DFT results

With PBE, we obtain for ilmenite MgSnO3 a formation energy from the elements of -2.1 eV atom⁻¹.
With r²SCAN, we obtain for orthorhombic K3RbNi2O4 [Amm2] (remark: doubtful: it includes the strain energy of another functional's geometry) a formation energy from the elements of -1.3 eV atom⁻¹.